Task: estimate the transition-state theory on optB88-vdW//r2SCAN+rVV10 result for the reaction HfCl4 → HfCl3* + Cl* at a full inhibitor layer of aniline (bound by aniline → C6H6N* + ½ H2; 3.9 per nm²), less one molecule per cell, on clean c-TaN(100), distorted (1.54 nm² cell, gas at 10 Pa) (remark: not checked against measurements; its electronic state is in doubt; the ideal slab's distortion is peculiar to this cell; with estimated vibrations).
Answer: Arrhenius activation energy for reaction from the adsorbed state (250 °C) 0.88 eV, log10 of the first-order rate constant for reaction of the adsorbed species, in s⁻¹, at 250 °C 4.6, log10 of the reverse rate constant in s⁻¹ at 250 °C 4.7 and log10 of the forward rate per site in s⁻¹ at 250 °C, ignoring the reverse reaction 4.0

Q: What does optB88-vdW//r2SCAN+rVV10 give for the reaction Ru(dmpd)2 → C14H21Ru* + H* (by C-H scission; Ru(dmpd)2 = bis(2,4-dimethylpentadienyl)ruthenium) at a full inhibitor layer of (dimethylamino)trimethylsilane (bound by SiMe3(NMe2) → SiC5H14N* + ½ H2; 1.9 per nm²) on bare Ru(0001) (1.57 nm² cell) (remark: not checked against measurements; an unconfirmed saddle; the inhibitors move aside, over an unknown barrier)?
A: The energy barrier with respect to the adsorbed state is 1.70 eV.

Task: estimate the transition-state theory on HSE06-D3(BJ)//r2SCAN+rVV10 result for the reaction Ge-H* + MoF6 → Ge-F* + MoHF5 on Ge(100)-(2×1), with one H on each dimer atom (1.28 nm² cell, gas at 10 Pa) (remark: r2SCAN+rVV10 missed its lab check on sticking probabilities; a higher saddle may lie on the way; an electron probably moves on adsorption; its electronic state is in doubt; the path was followed in a higher electronic state).
Answer: log10 of the net turnover frequency in s⁻¹ at 150 °C, neglecting competing reactions -4.4, log10 of the net turnover frequency in s⁻¹ at 250 °C, neglecting competing reactions -3.5, log10 of the net turnover frequency in s⁻¹ at 350 °C, neglecting competing reactions -2.9 and log10 of the net turnover frequency in s⁻¹ at 450 °C, neglecting competing reactions -2.4

Task: estimate the transition-state theory on r2SCAN+rVV10 result for MoCl5 adsorbed on a full inhibitor layer of aniline (bound by aniline → C6H6N* + ½ H2; 3.5 per nm²), less one molecule per cell, on W(110) with a (2×1) array of threefold-coordinated O adatoms at a coverage of 0.5 ML (1.70 nm² cell, gas at 10 Pa) (remark: not checked against measurements; with estimated vibrations).
Answer: log10 of the equilibrium site occupancy (fraction of sites) by the intact molecule at 400 °C, neglecting reactions 0.0

Task: estimate the transition-state theory on r2SCAN+rVV10 result for (cyclopentadienyl)tris(dimethylamido)hafnium adsorbed on clean NiAl(110) surface (0.92 nm² cell, gas at 10 Pa) (remark: not checked against measurements; crowded by its periodic images).
Answer: log10 of the equilibrium site occupancy (fraction of sites) by the intact molecule at 250 °C, neglecting reactions -6.7

Q: What does rev-vdW-DF2//r2SCAN+rVV10 give for the reaction MoCl5 → MoCl4* + Cl* at a full inhibitor layer of iodoethane (bound by EtI → C2H5* + I*; 1.7 per nm²), less one molecule per cell, on clean TiN(100) surface (1.78 nm² cell) (remark: not checked against measurements; its electronic state is in doubt; the inhibitors move aside, over an unknown barrier)?
A: The ΔEr for forming the adsorbed products from the non-interacting reactants is -5.63 eV.

Task: estimate the optB88-vdW//r2SCAN+rVV10 result for the reaction Mo(CO)2(NO)* + H2 → MoH(CO)2(NO)* + H* (with that H on an atom that held the fragment) on β-Si3N4(0001) with 6.0 OH and 6.0 NH per nm², carrying the product of O-H* + Mo(MeCp)(CO)2(NO) → O-Mo(CO)2(NO)* + MeCpH (1.50 nm² cell) (remark: not checked against measurements; the precursor's own reaction is doubtful; the slab has a lower form).
Answer: energy barrier with respect to the adsorbed state 1.20 eV, ΔE‡ relative to the separated reactants 1.00 eV and ΔEr for forming the adsorbed products from the non-interacting reactants 0.67 eV

Task: estimate the transition-state theory on optB88-vdW//r2SCAN+rVV10 result for the reaction [C6H5N]H* + Y(MeCp)3 → [C6H5N]Y(MeCp)2* + MeCpH (Y(MeCp)3 = tris(methylcyclopentadienyl)yttrium) at a full inhibitor layer of aniline (bound by aniline + OH* → C6H6N* + H2O; 4.2 per nm²), less one molecule per cell, on amorphous HfO2 with 6.7 OH per nm² (1.19 nm² cell, gas at 10 Pa) (remark: not checked against measurements; an unconfirmed saddle; one patch of a glass that a learned potential made; the separated products may be too high; with estimated vibrations).
Answer: log10 of the net turnover frequency in s⁻¹ at 150 °C, neglecting competing reactions -14.7, log10 of the net turnover frequency in s⁻¹ at 250 °C, neglecting competing reactions -12.5 and log10 of the net turnover frequency in s⁻¹ at 350 °C, neglecting competing reactions -11.0

Task: estimate the transition-state theory on r2SCAN+rVV10 result for dicarbonyl(cyclopentadienyl)(ethyl)ruthenium adsorbed on a full inhibitor layer of bis(dimethylamino)dimethylsilane (bound by SiMe2(NMe2)2 + H* → SiC4H12N* + C2H7N; 2.1 per nm²) on OH-terminated amorphous SiO2 (4.1 OH nm⁻²) (1.45 nm² cell) (remark: not checked against measurements; one patch of a glass that a learned potential made; the slab has a lower form; with estimated vibrations).
Answer: Arrhenius parameter Ea of molecular desorption at 250 °C 0.67 eV, log10 of the prefactor of molecular desorption in s⁻¹ at 250 °C 17.9, log10 of the first-order rate constant for molecular desorption in s⁻¹ at 150 °C 10.0, log10 of the first-order rate constant for molecular desorption in s⁻¹ at 250 °C 11.5 and log10 of the first-order rate constant for molecular desorption in s⁻¹ at 350 °C 12.5

Q: What does r2SCAN+rVV10 give for the reaction O-H* + MoO2Cl2 → O-MoO2Cl* + HCl at a full inhibitor layer of acetylacetone (enol) (bound by Hacac + OH* → C5H7O2* + H2O; 2.8 per nm²) on wurtzite CoO(0001) with 5.7 bridging OH per nm² (a model of cobalt's native oxide) (1.40 nm² cell) (remark: not checked against measurements; from a constrained structure, not a true saddle; the top may be a constrained point on the way into the layer; the true top may be higher)?
A: The ΔE‡ relative to the separated reactants is -0.81 eV, the energy barrier with respect to the adsorbed state is 1.73 eV and the change in transition-state energy due to the inhibitor (inhibited − uninhibited, most favorable site on each) is 0.83 eV.

Q: What does transition-state theory on ωB97M-V//r2SCAN+rVV10 give for the reaction O-[C5H13O2Si]* + MoO2Cl2 → O-MoO2Cl* + [C5H13O2Si]Cl at a full inhibitor layer of trimethoxy(propyl)silane (bound by Si(nPr)(OMe)3 + H* → SiC5H13O2* + CH4O; 2.0 per nm²) on a-WO3 surface (4.1 OH nm⁻²) representing the native oxide of tungsten (1.46 nm² cell, gas at 10 Pa) (remark: not checked against measurements; an unconfirmed saddle; one patch of a glass that a learned potential made; with estimated vibrations)?
A: The log10 of the first-order rate constant for reaction of the adsorbed species, in s⁻¹, at 400 °C is -1.8.

Task: estimate the transition-state theory on r2SCAN+rVV10 result for the reaction Ge-H* + Ru(tmm)(CO)3 → Ge-Ru(CO)3(tmm·H)* (Ru(tmm)(CO)3 = tricarbonyl(trimethylenemethane)ruthenium) on Si0.5Ge0.5(100)-(2×1):H (1 H per dimer atom) (1.22 nm² cell, gas at 10 Pa) (remark: this method missed its lab check on sticking probabilities; a higher saddle may lie on the way; an unconfirmed saddle; from a constrained structure, not a true saddle; one random arrangement of the alloy).
Answer: Arrhenius activation energy for reaction from the adsorbed state (250 °C) 1.50 eV, log10 of the first-order pre-exponential factor for reaction of the adsorbed species in s⁻¹ at 250 °C 13.4, log10 of the first-order rate constant for reaction of the adsorbed species, in s⁻¹, at 250 °C -1.1, log10 of the reverse rate constant in s⁻¹ at 250 °C -5.8 and base-10 logarithm of the reactive sticking coefficient, 250 °C -14.9

Task: estimate the transition-state theory on optB88-vdW//r2SCAN+rVV10 result for the reaction Mo(CO)6 → Mo(CO)5* + CO* at a full inhibitor layer of iodoethane (bound by EtI → C2H5* + I*; 2.6 per nm²), less one molecule per cell, on bare Mo(110) surface (1.54 nm² cell, gas at 10 Pa) (remark: not checked against measurements; from a constrained structure, not a true saddle; other bonds change too; the inhibitors move aside, over an unknown barrier; the rate leaves out the wait in a deeper state, so may be far too fast; the top is only an upper limit; the top may be a constrained point on the way into the layer; with estimated vibrations).
Answer: log10 of the net turnover frequency in s⁻¹ at 150 °C, neglecting competing reactions 4.2, log10 of the net turnover frequency in s⁻¹ at 250 °C, neglecting competing reactions 4.2 and log10 of the net turnover frequency in s⁻¹ at 350 °C, neglecting competing reactions 4.1

Task: estimate the transition-state theory on r2SCAN+rVV10 result for tetrakis(dimethylamido)hafnium adsorbed on a full inhibitor layer of aniline (bound by aniline + OH* → C6H6N* + H2O; 4.9 per nm²) on hydroxylated wz-ZnO(0001) slab with a bridging OH surface density of 5.6 nm⁻² (1.44 nm² cell) (remark: not checked against measurements; the polar slab has an unscreened field; with estimated vibrations).
Answer: log10 of the first-order rate constant for molecular desorption in s⁻¹ at 150 °C 12.2

Task: estimate the ωB97M-V//r2SCAN+rVV10 result for the reaction [C2H3O2]* + HfCl4 → Cl* + [C2H3O2]HfCl3* at a full inhibitor layer of acetic acid (bound by AcOH + OH* → C2H3O2* + H2O; 4.5 per nm²), less one molecule per cell, on hydroxylated monoclinic ZrO2(-111), with 4.5 bridging OH per nm² (1.33 nm² cell) (remark: not checked against measurements; in the adsorbed product the ligand only bridges to the surface).
Answer: ΔEr for forming the adsorbed products from the non-interacting reactants -2.88 eV

Task: estimate the r2SCAN+rVV10 result for the reaction O-H* + RuO4 → O-RuO3(OH)* on hexagonal La2O3(0001) surface with a hydroxyl density of 10.0 OH/nm² (1.20 nm² cell) (remark: the slab has a lower form; the surface has many forms, and lower ones may exist).
Answer: Bader charge on the reacting Ru atom in the transition state 2.42 e

Q: What does transition-state theory on optB88-vdW//r2SCAN+rVV10 give for the reaction O-H* + MoCl5 → O-MoCl4* + HCl at a full inhibitor layer of (dimethylamino)trimethylsilane (bound by SiMe3(NMe2) + H* → SiC3H9* + C2H7N; 2.3 per nm²) on hydroxylated rutile SnO2(110), with 4.7 terminal OH and 4.7 bridging OH per nm² (1.29 nm² cell, gas at 10 Pa) (remark: not checked against measurements; a higher saddle may lie on the way; from a constrained structure, not a true saddle; sensitive to the slab's thickness; with estimated vibrations)?
A: The log10 of the net turnover frequency in s⁻¹ at 250 °C, neglecting competing reactions is -16.2, the log10 of the net turnover frequency in s⁻¹ at 400 °C, neglecting competing reactions is -12.8 and the log10 of the net turnover frequency in s⁻¹ at 550 °C, neglecting competing reactions is -10.5.

Q: What does transition-state theory on r2SCAN+rVV10 give for the reaction Ru(EtCp)2 → C14H17Ru* + H* (by C-H scission; Ru(EtCp)2 = bis(ethylcyclopentadienyl)ruthenium) at a full inhibitor layer of 1,3-diisopropylimidazol-2-ylidene (bound by IiPr → IiPr*; 1.3 per nm²) on bare Cu(111) surface (1.48 nm² cell, gas at 10 Pa) (remark: not checked against measurements; assumes that the H is carried off; with estimated vibrations)?
A: The log10 of the net turnover frequency in s⁻¹ at 150 °C, neglecting competing reactions is -15.1, the log10 of the net turnover frequency in s⁻¹ at 250 °C, neglecting competing reactions is -12.3 and the log10 of the net turnover frequency in s⁻¹ at 350 °C, neglecting competing reactions is -10.4.

Task: estimate the ωB97M-V//r2SCAN+rVV10 result for H2 adsorbed on a-Ta2O5 (4.7 OH nm⁻²) bearing Mo(cht)(CO)2* from Mo(cht)(CO)3 → Mo(cht)(CO)2* + CO (1.27 nm² cell) (remark: not checked against measurements; one patch of a glass that a learned potential made; the slab has a lower form).
Answer: molecular adsorption energy (negative if bound) -0.16 eV

Q: What does optB88-vdW//r2SCAN+rVV10 give for the reaction C4H9S* → C4H9* + S* at a full inhibitor layer of butanethiol (bound by BuSH → C4H9S* + H*; 2.5 per nm²) on clean TiC(100) surface (1.21 nm² cell) (remark: r2SCAN+rVV10 missed its lab check on layers' densities and losses)?
A: The kinetic barrier is 0.65 eV.